Calculated properties

Formula & Space group & Case & Method & Average electron effective mass [m_e] \\
\hline
TiSn2S6 & P-3m1 & ε_biax = -2.4% in the (0001) plane & PBE+D3(BJ) & 0.78 \\
GaAl4P5 & R3m & +3% biaxial strain in the (0001) plane, other dimensions held & PBEsol & 0.34 \\
Ba2SrTi3O9 & Cmmm & [001] axis strained uniaxially by -2.25% & PBE & 0.60 \\
InGa2P3 & P3m1 & P = 8 GPa & PBEsol & 0.34 \\